Computed values

When LiAg5Br6 (P3m1, no. 156) is calculated with DD-RSH-CAM with spin-orbit coupling, the calculated excess of the least direct gap over the band gap by DD-RSH-CAM is 0.00 eV. When LaZrO2N (Pnma) is calculated with DD-RSH-CAM with spin-orbit coupling, the calculated excess of the least direct gap over the band gap by DD-RSH-CAM is 0.00 eV. When Li6BaCa3P2N8 (P-3m1, no. 164) is calculated with DD-RSH-CAM with spin-orbit coupling, the calculated excess of the least direct gap over the band gap by DD-RSH-CAM is 0.59 eV. We ran DD-RSH-CAM with spin-orbit coupling on BiBO3 (P213, no. 198) and found that its calculated excess of the least direct gap over the band gap by DD-RSH-CAM is 0.32 eV. When Y6O6(CN2)2Se (P-3m1) is calculated with DD-RSH-CAM with spin-orbit coupling, the calculated excess of the least direct gap over the band gap by DD-RSH-CAM is 0.00 eV. We ran DD-RSH-CAM on CO2 (P42/mnm) and found that its calculated excess of the least direct gap over the band gap by DD-RSH-CAM is 0.57 eV. When Ca3WO6 (R-3, no. 148) is calculated with DD-RSH-CAM with spin-orbit coupling, the calculated excess of the least direct gap over the band gap by DD-RSH-CAM is 0.00 eV. When MgHg4S5 (I-4, no. 82) is calculated with DD-RSH-CAM with spin-orbit coupling, the calculated excess of the least direct gap over the band gap by DD-RSH-CAM is 0.00 eV. When BiGeTaO6 (P312) is calculated with DD-RSH-CAM with spin-orbit coupling, the calculated excess of the least direct gap over the band gap by DD-RSH-CAM is 0.12 eV. When Cu2HgSiS4 (Pmn21) is calculated with DD-RSH-CAM with spin-orbit coupling, the calculated excess of the least direct gap over the band gap by DD-RSH-CAM is 0.02 eV. We ran DD-RSH-CAM with spin-orbit coupling on Ca5Ta4O15 (P321) and found that its calculated excess of the least direct gap over the band gap by DD-RSH-CAM is 0.06 eV. We ran DD-RSH-CAM with spin-orbit coupling on LaNb3O6 (P6322, no. 182) and found that its calculated excess of the least direct gap over the band gap by DD-RSH-CAM is 0.12 eV. We ran DD-RSH-CAM with spin-orbit coupling on OsSbS (Pbca) and found that its calculated excess of the least direct gap over the band gap by DD-RSH-CAM is 0.00 eV. When MgZrS2 (P63/mmc) is calculated with DD-RSH-CAM with spin-orbit coupling, the calculated excess of the least direct gap over the band gap by DD-RSH-CAM is 0.76 eV. When B14As3P11 (P3m1, no. 156) is calculated with DD-RSH-CAM with spin-orbit coupling, the calculated excess of the least direct gap over the band gap by DD-RSH-CAM is 1.77 eV. We ran DD-RSH-CAM with spin-orbit coupling on Cd4BeTe5 (I-4, no. 82) and found that its calculated excess of the least direct gap over the band gap by DD-RSH-CAM is 0.00 eV. When Hg3Te2Br2 (I213, no. 199) is calculated with DD-RSH-CAM with spin-orbit coupling, the calculated excess of the least direct gap over the band gap by DD-RSH-CAM is 0.00 eV. We ran DD-RSH-CAM with spin-orbit coupling on CaY2Se4 (I-42d, no. 122) and found that its calculated excess of the least direct gap over the band gap by DD-RSH-CAM is 0.00 eV. When rocksaline MgWN2 is calculated with DD-RSH-CAM with spin-orbit coupling, the calculated excess of the least direct gap over the band gap by DD-RSH-CAM is 0.60 eV. When ilmenite MgSnO3 is calculated with DD-RSH-CAM with spin-orbit coupling, the calculated excess of the least direct gap over the band gap by DD-RSH-CAM is 0.22 eV. We ran DD-RSH-CAM with spin-orbit coupling on Ca2SiSe4 (Pnma, no. 62) and found that its calculated excess of the least direct gap over the band gap by DD-RSH-CAM is 0.00 eV. We ran DD-RSH-CAM with spin-orbit coupling on La2GaAlO6 (R-3) and found that its calculated excess of the least direct gap over the band gap by DD-RSH-CAM is 0.03 eV. We ran DD-RSH-CAM with spin-orbit coupling on MgZnGaS3Cl (Pc, no. 7) and found that its calculated excess of the least direct gap over the band gap by DD-RSH-CAM is 0.00 eV. When AlP (Pm-3n, no. 223) is calculated with DD-RSH-CAM, the calculated excess of the least direct gap over the band gap by DD-RSH-CAM is 0.12 eV.